Simulation summary

Calculations on LuAl₂ [No. 227] with RPBE + defect scattering theory (remark: not checked against measurements) yield a residual resistivity per at.% excess Al in the dilute limit, with Al_Lu antisite defects of 20.1 μΩ cm.
With RPBE + defect scattering theory, we obtain for HfAl₃ [No. 139] (Strukturbericht D0_22) (remark: not checked against measurements; this defect holds the excess only above a site fraction of about 9e-06 at 400 °C) a residual resistivity per at.% excess Al in the dilute limit, with Al_Hf antisite defects of 26.5 μΩ cm.